Computed values

Calculations on a monoclinic Ta$_{2}$O$_{5}$(111)/monoclinic ScNbO$_{4}$(010) stack with r2SCAN+rVV10 yield a W$_{sep}$ of 1.23 J/m², a shortest nearest-neighbour distance across the interface of 2.05 Å and an interface dipole of 0.56 eV.
Calculations on Ag(111) on Ti-ended Ti2GaC(0001) (211 MAX structure) with r2SCAN+rVV10 yield a W$_{sep}$ of 3.27 J/m², a work of adhesion W$_{ad}$ (at most 2γ_metal) of 2.48 J/m², a contact angle of 0 deg and an interlayer distance at the interface of 2.42 Å.
Calculations on a tetragonal Cu$_{2}$HgGeS$_{4}$(001)/tetragonal SnF$_{4}$(001) stack with r2SCAN+rVV10 yield a W$_{sep}$ of 0.39 J/m², a shortest nearest-neighbour distance across the interface of 2.44 Å and an interface dipole of -1.92 eV.
Calculations on a hexagonal Ta$_{2}$AlC(0001)/orthorhombic SrSnO$_{3}$(001) stack with r2SCAN+rVV10 (remark: this method failed a lab check: work of separation) yield a W$_{sep}$ of 3.95 J/m².
Calculations on a NaCl-type InTe(110)/rhombohedral GeTe(11$\bar{2}$0) stack with r2SCAN+rVV10 (remark: this method failed a lab check: work of separation) yield a W$_{sep}$ of 0.83 J/m².
Calculations on a monoclinic As$_{2}$Te$_{3}$(100)/trigonal BaSb$_{2}$O$_{6}$(10$\bar{1}$1) stack with r2SCAN+rVV10 yield a W$_{sep}$ of 0.30 J/m², a shortest nearest-neighbour distance across the interface of 3.08 Å and an interface dipole of -0.68 eV.
Calculations on a L-Mg$_{2}$NF(101)/monoclinic V$_{2}$Se$_{9}$(110) stack with r2SCAN+rVV10 yield a W$_{sep}$ of 0.40 J/m², a shortest nearest-neighbour distance across the interface of 2.02 Å and an interface dipole of -1.79 eV.
Calculations on a monoclinic Sr$_{2}$Ru$_{3}$O$_{10}$(10$\bar{1}$)/full-Heusler Co$_{2}$FeAl(100) stack with r2SCAN+rVV10 yield a W$_{sep}$ of 4.40 J/m², a shortest nearest-neighbour distance across the interface of 1.76 Å and a Φ(Sr$_{2}$Ru$_{3}$O$_{10}$) − Φ(Co$_{2}$FeAl) of 1.26 eV.
Calculations on I41/amd CaCrO4(110) on Pnma CaH2(001) with r2SCAN+rVV10 yield a W$_{sep}$ of 0.61 J/m², a shortest nearest-neighbour distance across the interface of 2.34 Å and an interface dipole of 0.76 eV.
Calculations on a tetragonal Sn(110)/orthorhombic SnS(100) stack with r2SCAN+rVV10 (remark: this method failed a lab check: work of separation) yield a W$_{sep}$ of 0.44 J/m².
Calculations on a cubic Cs$_{2}$TeBr$_{6}$(111)/tetragonal Bi$_{2}$O$_{2}$Se(101) stack with r2SCAN+rVV10 yield a W$_{sep}$ of 0.36 J/m², a shortest nearest-neighbour distance across the interface of 3.05 Å and an interface dipole of -0.03 eV.
Calculations on a tetragonal BaNb$_{4}$O$_{6}$(001)/full-Heusler Co$_{2}$FeAl(100) stack with r2SCAN+rVV10 yield a W$_{sep}$ of 3.38 J/m², a shortest nearest-neighbour distance across the interface of 2.04 Å and a Φ(BaNb$_{4}$O$_{6}$) − Φ(Co$_{2}$FeAl) of -1.63 eV.
Calculations on a rhombohedral Sb$_{2}$TeSe$_{2}$(0001)/cubic GaAs(111)B stack with r2SCAN+rVV10 yield a W$_{sep}$ of 0.34 J/m² and a shortest nearest-neighbour distance across the interface of 2.67 Å.
Calculations on a face-centered cubic Pd(110)/cubic AlP(110) stack with r2SCAN+rVV10 (remark: this method failed a lab check: work of separation) yield a W$_{sep}$ of 2.82 J/m².
Calculations on an orthorhombic SrSn(001)/orthorhombic Rb$_{2}$S$_{5}$(001) stack with r2SCAN+rVV10 (remark: this method failed a lab check: work of separation) yield a W$_{sep}$ of 1.57 J/m².
With r2SCAN+rVV10, we obtain for Pd(111) bonded to LiNbO$_{3}$(11$\bar{2}$0) (remark: this method failed a lab check: a work of adhesion's change between two substrates) a W$_{sep}$ of 1.07 J/m², a work of adhesion W$_{ad}$ (at most 2γ_metal) of 1.07 J/m² and a contact angle of 116 deg.